DFT results

formula	system	theory	remark	result
O at an interstitial site in amorphous In-Ga oxide (In:Ga = 1:5 at. ratio)	at a site where it rests at charge 0 as a peroxide ion, with O bonded to Ga at 1.96 Å, Ga at 1.98 Å, and O bonded to In at 2.06 Å, In at 2.26 Å	HISS	a learned potential made the glass; not checked against measurements, and a related check on crystals missed; a single hole may be bound too weakly; one site in one model	E_CBM - E(-/0) 1.34 eV; E_CBM - E(2-/-) 2.45 eV; E(-/0) - E_VBM 2.71 eV; E(2-/-) - E_VBM 1.60 eV
O vacancy with one H inside, in amorphous InGaO (cation ratio In:Ga = 2:1)	mean over 3 sites with 2 In + 2 Ga around the site	HSE06	a learned potential made the glass; not checked against measurements; the RPA puts such levels lower in energy; leaves out sites that trap nothing; some of its traps are shallow in r2SCAN, and may ionise in a larger cell	E_CBM - E(-/+) -0.93 eV; (+1/-1) charge transition level below the conduction band minimum, after any downhill hop in each charge state -1.11 eV
self-trapped holes (a peroxide at charge +2) in amorphous In-Ga-Zn oxide (In:Ga:Zn = 4:2:3)	on atoms within a few Å of an O site at the top of the valence band, originally bonded to Zn at 1.93 Å, Zn at 2.02 Å, In at 2.06 Å	DD-PBE0	a learned potential made the glass; not checked against measurements, and a related check on crystals missed; a single hole may be bound too weakly; one site in one model	E_CBM - E(+/2+) 1.67 eV; E_CBM - E(0/+) 1.94 eV; E(+/2+) - E_VBM 1.42 eV; E(0/+) - E_VBM 1.15 eV
single Cl-for-O substitution in a low-density model of amorphous InGaZnO4 at 5.24 g/cm³	at an O site originally bonded to Ga at 1.86 Å, Ga at 1.90 Å, Zn at 2.03 Å, Zn at 2.27 Å	DD-PBE0	a learned potential made the glass; not checked against measurements; one site in one model; the ion has left its site, so it's more like an interstitial near a neutral vacancy; a lower form of another sort isn't counted	E_CBM - E(-/+) 0.27 eV
N on O's site in amorphous In2O3	at an O site originally bonded to In at 2.09 Å, In at 2.10 Å, In at 2.17 Å	HISS	a learned potential made the glass; not checked against measurements, and a related check on crystals missed; a single hole may be bound too weakly; one site in one model	E_CBM - E(0/+) 1.70 eV; E_CBM - E(-/0) -0.19 eV; E(0/+) - E_VBM 1.15 eV; E(-/0) - E_VBM 3.05 eV
N on O's site in amorphous Ga-Zn oxide (Ga:Zn = 1:1)	at an O site originally bonded to Ga at 1.79 Å, Zn at 1.90 Å, Zn at 1.95 Å	DD-PBE0	a learned potential made the glass; not checked against measurements, and a related check on crystals missed; one site in one model; includes a lasting rearrangement of the glass	E_CBM - E(-/+) 1.72 eV; E(-/+) - E_VBM 2.39 eV
interstitial oxygen in amorphous indium gallium zinc oxide (In:Ga:Zn = 3:2:1)	at a site where it rests at charge 0 as a peroxide ion, with O bonded to In at 2.15 Å, Zn at 2.17 Å, In at 2.55 Å, and O bonded to Ga at 1.88 Å, Zn at 2.19 Å	DD-PBE0	a learned potential made the glass; not checked against measurements, and a related check on crystals missed; one site in one model	E_CBM - E(2-/0) 1.18 eV; E(2-/0) - E_VBM 2.08 eV
N on O's site in amorphous In-Zn oxide (In:Zn = 2:1)	at an O site originally bonded to In at 2.05 Å, In at 2.11 Å, In at 2.13 Å	HSE06 (relaxed in HSE06)	a learned potential made the glass; not checked against measurements, and a related check on crystals missed; one site in one model	E_CBM - E(0/+) 0.71 eV; E_CBM - E(-/0) 0.39 eV; E(-/+) - E_VBM 1.50 eV; E(0/+) - E_VBM 1.34 eV; E(-/0) - E_VBM 1.66 eV